First-principles data

Crystal & Case & Method & ZPE correction to the barrier [eV] & ZPE contribution to the reaction energy, taken to the separated products [eV] \\
\hline
otherwise H-passivated Si(001)-2×1 surface with rebonded SB steps & reaction SiH2Cl* + H* → SiH2* + HCl(g) (elimination from an adsorbed fragment; the group's Cl leaves with the other site's H, and its Si atom bonds to that site) at two neighbouring rebonded atoms at a step's foot (Si-SiH2Cl and Si-H), periodic surface cell, 4.73 nm² & r2SCAN+rVV10 & -0.12 & -0.08 \\